Computed values

According to r2SCAN with HSE06 band edges, O vacancy in Mg2Mo3O8 (P63mc) (site 6c at 0.49 0.51 0.58) has a N_unpaired (q = +2) of 0.00, a N_unpaired (q = +1) of 1, a N_unpaired (q = 0) of 0.00 and a N_unpaired (q = -1) of 1.